DFT results

- CaLaNiCu (space group Amm2), (010) surface, 7.9 Å film: rev-vdW-DF2 theoretical band gap Eg 0.0 eV